First-principles data

Formula, Symmetry, Theory, Formation energy [eV per atom]
Nb3W5, Im-3m, PET-OMat-S (machine-learned potential), -0.03